Computed values

TiTaAl4 (Cmcm, orthorhombic) / SCAN+rVV10 / DOS near EF (about ±0.4 eV): 0.423 states/eV per atom
MgAlB4 (P6/mmm, hexagonal), tin substituting for magnesium, 1 in 4 / r2SCAN+D3(BJ) / DOS near EF (about ±0.4 eV): 0.101 states/eV per atom
V8Ni7Rh (Imm2, orthorhombic) / PBEsol / computed bandgap: 0.0 eV
Sn2Ge6Se7Te (Cm), Al substituting for Ge (site 1 of 5), 1 in 12 / LDA (remark: doubtful) / net μ_spin per cell: 0.008 Bohr magnetons / largest local spin magnetic moment μ_spin: 0.001 Bohr magnetons
MgZrIrAl (F-43m), Ta substituting for Zr, 1 in 8 / r²SCAN / unit-cell edge length a: 6.412 Å / ⟨dNN⟩ (dopant site, 8-fold coordination): 2.711 Å / volume change per atom: -0.345 %
Co3Pt5 (P4/mmm), Pd substituting for Pt (site 3 of 3), 10% Pd / r2SCAN+rVV10 / DOS near EF (about ±0.4 eV): 0.783 states/eV per atom / spin polarization near the Fermi level: -54.08 % / net μ_spin per cell: 16.14 Bohr magnetons / largest local spin magnetic moment μ_spin: 2.248 Bohr magnetons
(100)-oriented Ni4ZnAl surface (C2/m, monoclinic), 3.8 Å film / r²SCAN / workfunction: 4.3 eV
Sc4C3 (I-43d), Ge substituting for C, 1 in 12 / HSE06 / computed largest Eg near the Fermi energy: 0.830 eV / computed ε(lowest unoccupied) − ε(highest occupied): 0.830 eV
Ti2Ta (P6/mmm, hexagonal) / EAM (force field) / stiffness matrix element C44: 14.99 GPa / Hill-averaged Poisson ratio: 0.375 / aggregate compressional wave velocity VP: 4.406 km/s / aggregate shear-wave velocity VS: 1.972 km/s / θD from the mean sound velocity: 252.2 K
Mg9Si5 (P63/m), Zn substituting for Mg (4-fold site), 1 in 18 / PET-OMat-S (machine-learned potential) / substitution energy: 0.3 eV
MnPt4PdAs (P4/mmm), Mo substituting for Mn, 1 in 4 / PBEsol / unit-cell edge length a: 3.939 Å / c-axis length: 6.984 Å / ⟨dNN⟩ (dopant site, 12-fold coordination): 2.742 Å / volume change per atom: 0.609 %
Ti2Br3ClI2 (Pm, monoclinic) / N12 (remark: doubtful: it includes the strain energy of another functional's geometry) / formation energy per atom: -1.1 eV atom⁻¹
hcp iron, substitutional rhodium atom, 1 in 36 / SevenNet-0 (machine-learned potential) / substitution energy: -0.6 eV
9R-barium ruthenate, lead substituting for ruthenium (site 2 of 2), 1 in 6 / HSE06 (remark: doubtful: it includes the strain energy of another functional's geometry) / substitution energy: 2.6 eV
PuPt5 (F-43m, cubic), gold substituting for platinum (6-fold site), 1 in 20 / HSE06 (remark: not the ground state; doubtful) / net μ_spin per cell: 16.9 Bohr magnetons
Co2Ni2PdSi10 (Imm2) / GFN1-xTB (tight binding) / average volume per atom: 15 Å³/atom
HfNb2Mo (P4/mmm, tetragonal), lead substituting for niobium, 1 in 16 / MACE-MPA-0 (machine-learned potential) / substitution energy: 0.5 eV
(001)-oriented Fe4Pt3Pd2 surface (C2/m, monoclinic), 7.7 Å film / r2SCAN+rVV10 / DOS near EF (about ±0.2 eV): 0.607 states/eV per atom / spin polarization near the Fermi level: -60.34 % / largest local spin magnetic moment μ_spin: 3.474 Bohr magnetons
(010)-oriented TiMo3 surface (P2_1/m, monoclinic), 6.6 Å film / LDA / computed bandgap: 0.0 eV
W4CoCuAl10 (P4/mmm), Re substituting for W (next to 8 Al and 4 Cu), 25% Re / PBEsol+DMFT / largest screened d-shell local moment in the paramagnetic phase: 0.908 Bohr magnetons / largest instantaneous d-shell magnetic moment: 1.581 Bohr magnetons
Ca6PdBi2, (10-10)-oriented film, about 7 Å thick (on the ordered crystal's own axes), with Sr for the outermost Ca / PBEsol / computed bandgap: 0.0 eV
Ga4N3P (I-42m, tetragonal), neutral nitrogen vacancy (site 2 of 2), 32-atom cell, from the pure elements / r²SCAN / energy of formation: 2.5 eV
Rb2CoNi2S4 (Fmmm, orthorhombic), neutral hydrogen at an interstitial site, 36-atom cell / r²SCAN / computed largest Eg near the Fermi energy: 0.618 eV / computed ε(lowest unoccupied) − ε(highest occupied): 0.618 eV
(100)-oriented SrIrSi surface (P4/nmm, tetragonal), 6.1 Å film / HSEsol / computed bandgap: 0.0 eV
potarite (PdHg) (P4/mmm, tetragonal) / MACE-MPA-0 (machine-learned potential) / shear modulus (VRH average): 29.69 GPa / E_Hill: 81.86 GPa / stiffness matrix element C11: 137.6 GPa / stiffness matrix element C12: 91.18 GPa / stiffness matrix element C13: 106.2 GPa / stiffness matrix element C33: 129.1 GPa
BeCdSe2 (Pmc2_1, orthorhombic), bromine substituting for selenium (site 1 of 2), 1 in 16 / LDA (remark: doubtful: it includes the strain energy of another functional's geometry) / substitution energy: 1.3 eV
Al2GeS (I-42d), As substituting for Ge, 1 in 8 / LAK (remark: doubtful) / net μ_spin per cell: 0.338 Bohr magnetons / largest local spin magnetic moment μ_spin: 0.004 Bohr magnetons
In7AsSb6 (R3m), neutral Sb vacancy (site 5 of 6), 42-atom cell / r2SCAN+D3(BJ) / DOS near EF (about ±0.4 eV): 0.121 states/eV per atom
K3AgH4 (Imm2, orthorhombic) / r²SCAN (remark: doubtful) / reciprocal of the direction-averaged inverse hole effective mass: 1.479 m0
LaCoIn5 (P4/mmm, tetragonal), neutral lanthanum antisite on the indium site (12-fold site), 28-atom cell / AM05 / DOS near EF (about ±0.4 eV): 0.621 states/eV per atom
CuInSnTe2Se2 (P1) / PET-MAD-S 1.6+D3(BJ) (machine-learned potential) / aggregate shear-wave velocity VS: 1.748 km/s / θD from the mean sound velocity: 188.3 K
SrPtAl6 (P4/mmm, tetragonal), palladium substituting for platinum, 1 in 4 / r2SCAN+SOC / substitution energy: 0.9 eV